Calculated properties

v2-sregTM gives CrTe2 [Pnnm] (remark: not the ground state) an electronic density of states near the Fermi level (within about 0.2 eV) of 0.481 states/eV per atom and a highest spin moment of any atom of 2.459 μB.
r²SCAN predicts that CdPdLa2Sb2O2 [P-4m2, #115] has an electronic density of states near the Fermi level (within about 0.2 eV) of 0.290 states/eV per atom.
HSE03 predicts that Fe4PtPdNi2 [Cmmm] has an electronic density of states near the Fermi level (within about 0.2 eV) of 0.474 states/eV per atom, a spin polarisation near the Fermi level of -57.72 % and a highest spin moment of any atom of 3.305 μB.
WC predicts that Ni4Co3 [R3, #146] ([1-100]–[0001] shear strain: +4.5%) has an electronic density of states near the Fermi level (within about 0.2 eV) of 1.120 states/eV per atom, a spin polarisation near the Fermi level of -71.69 % and a highest spin moment of any atom of 1.647 μB.
r²SCAN predicts that MnAu4Se4 [I-42m, #121] (constrained to the Au4MnTe4 lattice) has an electronic density of states near the Fermi level (within about 0.2 eV) of 0.562 states/eV per atom, a spin polarisation near the Fermi level of 29.51 % and a highest spin moment of any atom of 4.320 μB.
r²SCAN predicts that Fe2Co2Pd3 [R3m] (+2.4% biaxial strain in the (0001) plane, other dimensions held) has an electronic density of states near the Fermi level (within about 0.2 eV) of 0.599 states/eV per atom, a spin polarisation near the Fermi level of -50.64 %, a highest spin moment of any atom of 3.229 μB, an E_strained − E_unstrained of 17.54 meV/atom and an average in-plane stress (σxx + σyy)/2 (tensile > 0) of 8.280 GPa.
PBEsol predicts that B2Al2NP3 [P3m1, #156] (+1% uniaxial deformation along [11-20]) has an electronic density of states near the Fermi level (within about 0.2 eV) of 0.127 states/eV per atom, an E_strained − E_unstrained of 0.784 meV/atom and a σ_uniaxial (tensile > 0) of 1.839 GPa.
HSE06 gives MoV4Ti [F-43m, #216] an electronic density of states near the Fermi level (within about 0.2 eV) of 1.365 states/eV per atom, a stiffness matrix element C11 of -53.85 GPa, a stiffness matrix element C12 of 338.3 GPa and a stiffness matrix element C44 of 10.92 GPa.
r²SCAN predicts that GaAg2Ca3 [P4/mmm, #123] ((100) plane strained biaxially by +2%, remaining dimensions unchanged) has an electronic density of states near the Fermi level (within about 0.2 eV) of 0.572 states/eV per atom, an E_strained − E_unstrained of 5.965 meV/atom and an average in-plane stress (σxx + σyy)/2 (tensile > 0) of 1.850 GPa.
PBEsol predicts that SnAg4Sc5 [P4/mmm, #123] has an electronic density of states near the Fermi level (within about 0.2 eV) of 0.911 states/eV per atom.
BEEF-vdW predicts that ZnIr2Sc4 [R-3m, #166] has an electronic density of states near the Fermi level (within about 0.2 eV) of 0.746 states/eV per atom.
HSE06 predicts that H-phase AlTi2C (-1% uniaxial deformation along [0001]) has an electronic density of states near the Fermi level (within about 0.2 eV) of 0.240 states/eV per atom, an E_strained − E_unstrained of 1.244 meV/atom and a σ_uniaxial (tensile > 0) of -2.979 GPa.